Calculated properties

## interstitial H near the interface of Al2O3 on As-terminated In0.5Ga0.5As(001), interface 2: Al2O3/bottom In0.5Ga0.5As(001) face, termination: As, depth into In0.5Ga0.5As: 1.6 Å, bonded neighbors: 1 As (charge +1), 1 As (charge -1)
DFT-HSE06 results
remark: one site in one model; a metastable level; not converged with the cell's size; this method missed its lab check
0/-1 trap level above the In0.5Ga0.5As valence band edge: 0.52 eV
EC − Et (0/-1, In0.5Ga0.5As): 0.00 eV
Fermi level above the amorphous Al2O3 VBM at which charge states 0 and -1 have equal formation energy: 4.10 eV
conduction band minimum of amorphous Al2O3 minus the (0/-1) charge transition level: 1.34 eV